a Pt (111)/Mg2V2O7 (001) junction was studied in r2SCAN+rVV10, where its shortest distance across equals 2.12 Å and its interface dipole equals 1.15 eV.
a Pt2Ge (11-21)/ScPtSb (110) junction was studied in r2SCAN+rVV10, where its shortest distance across equals 2.56 Å and its interface dipole equals 1.12 eV.
a CuTe (001)/CsICl2 (01-12) junction was studied in r2SCAN+rVV10, where its shortest distance across equals 3.58 Å and its interface dipole equals -0.149 eV.
I41md NbP(101) on Pm-3m RbGeI3(100), fit 3 was studied in r2SCAN+rVV10, where its shortest distance across equals 2.36 Å and its interface dipole equals -0.784 eV.
Within r2SCAN+rVV10, a body-centered cubic W (100)/SiO2 (110) [I-42d] junction, fit 2 is found to have a shortest distance across of 1.98 Å.
Within r2SCAN+rVV10, a Cu (111)/ZnCN2 (110) junction is found to have a shortest distance across of 2.02 Å and an interface dipole of -0.471 eV.
Within r2SCAN+rVV10, a Ta2Se (001)/RbHoS2 (0001) junction is found to have a shortest distance across of 3.42 Å and an interface dipole of 1.96 eV.
a Cu (110)/Y2Ti2O7 (110) junction, fit 2 was studied in r2SCAN+rVV10, where its shortest distance across equals 1.94 Å and its interface dipole equals 1.42 eV.
Within r2SCAN+rVV10, a MnAs (10-10)/BP (110) junction is found to have a shortest distance across of 2.09 Å and an interface dipole of -0.497 eV.
a Pd3B (001)/Cu2S (100) junction was studied in r2SCAN+rVV10, where its shortest distance across equals 1.84 Å and its interface dipole equals -0.0724 eV.
an Au (111)/CaF2 (111) junction was studied in r2SCAN+rVV10, where its shortest distance across equals 2.81 Å and its interface dipole equals 0.528 eV.
Pnma Cr3C2(001) on I-42d AgAlTe2(103) was studied in r2SCAN+rVV10, where its shortest distance across equals 2.16 Å and its interface dipole equals -0.375 eV.
P-3m1 Co2AlSi2(0001) on R-3 ZnGeO3(0001) was studied in r2SCAN+rVV10, where its shortest distance across equals 1.80 Å and its interface dipole equals 0.949 eV.
Within r2SCAN+rVV10, Pm-3m MgAu(110) on Fm-3m CaO(100) is found to have a shortest distance across of 2.20 Å and an interface dipole of 2.30 eV.
a HfIr3 (110)/Ca3WO6 (010) junction was studied in r2SCAN+rVV10, where its shortest distance across equals 1.96 Å and its interface dipole equals 0.369 eV.
Within r2SCAN+rVV10, P63/mcm Zr5Al3C(0001) on R-3m Bi2Te2Se(0001) is found to have a shortest distance across of 2.78 Å and an interface dipole of -1.56 eV.
a Mg (0001)/RbTbSe2 (10-14) junction, fit 2 was studied in r2SCAN+rVV10, where its shortest distance across equals 2.76 Å and its interface dipole equals 1.06 eV.
an AcH2 (111)/HfSe2 (0001) junction was studied in r2SCAN+rVV10, where its shortest distance across equals 3.01 Å and its interface dipole equals -2.78 eV.
Pnma SnS(100) on Pn-3m Cu2O(110) was studied in r2SCAN+rVV10, where its shortest distance across equals 2.15 Å.
Within r2SCAN+rVV10, a ScPt3 (100)/Ca4P2O (110) junction, fit 2 is found to have a shortest distance across of 2.21 Å and an interface dipole of 3.61 eV.
Within r2SCAN+rVV10, a GaSb (110)/Y3Al5O12 (110) junction is found to have a shortest distance across of 1.92 Å.
Within r2SCAN+rVV10, P21/m TaSe3(001) on P63/mmc WS2(0001) is found to have a shortest distance across of 3.18 Å and an interface dipole of 0.353 eV.
Within r2SCAN+rVV10, Fd-3m Si(110) on P6222 CrSi2(10-10) is found to have a shortest distance across of 2.28 Å.
an Au (100)/NdOBr (001) junction was studied in r2SCAN+rVV10, where its shortest distance across equals 3.08 Å and its interface dipole equals 0.692 eV.